Q: What does r²SCAN give for Li2CoN in P4/mmm?
A: The V/N is 14.4 Å3/atom.

Task: estimate the the study of a defect in DD-RSH-CAM (with r²SCAN+rVV10's lattice and size correction) result for H at an interstitial site in CdP₈N₁₄ in Cmce.
Answer: H⁺ interstitial formation energy for E_F at the top of the valence band (DD-RSH-CAM, chemical potential set by H₂ gas) -1.73 eV

Task: estimate the r²SCAN+rVV10 result for Ca8O7(O2) in Immm.
Answer: elastic shear modulus 38 GPa and modulus of elasticity 102 GPa

In experiments on Ba3Si6O12N2 (P-3), the optical gap is 5.25 eV (powder, Tauc plot with exponent 1/2, diffuse reflectance).
Task: estimate the r²SCAN result for Ba₃Si₆O₁₂N₂ in R3̄.
Answer: calculated band gap 5.66 eV

Task: estimate the r²SCAN result for KPbBiTeO₆ in R3.
Answer: ρ_calc 6.96 g/cm3, energy relative to competing phases 46 meV per atom and cohesive energy 3.86 eV atom⁻¹

Q: What does r²SCAN, against HSE06's band edges give for As on Se's site in BaPd(SeO3)2 in C2/c?
A: The donor energy level below the bottom of the conduction band is 2.71 eV, the trap depth of the deepest defect level, relative to the nearest band edge is 1.49 eV, the acceptor energy level E_A measured from the top of the valence band is 1.49 eV, the classical energy barrier to non-radiative capture at the defect is 0.43 eV and the E_peak of the acceptor emission is 1.15 eV.

Q: What does r²SCAN+rVV10 give for Ba₃In₂Ge₂Br₂ in P6₃/mmc?
A: The ρ_calc is 5.21 g/cm3, the energy relative to competing phases is 82 meV per atom, the cohesive energy is 3.77 eV atom⁻¹ and the N(E_F) is 0.21 per eV per atom.

Q: What does r²SCAN give for CsSc₉Ir₈Pt₄Al₅Te₂ in Pmmm?
A: The net magnetization is 0.00 μB per atom.

Q: What does r²SCAN give for Co8Rh in I4/mmm?
A: The V/N is 11.3 Å3/atom.

Q: What does HSE give for Bi(TeO3)I in P21/c?
A: The net magnetization is 0.00 μB per atom.

Task: estimate the HSEsol result for Ag15MgCd8AlGe7Se32 in P1.
Answer: enthalpy of formation -0.44 eV atom⁻¹

Q: What does r²SCAN+rVV10 give for NaGaOS in Cmc2₁?
A: The net magnetization is 0.00 μB per atom.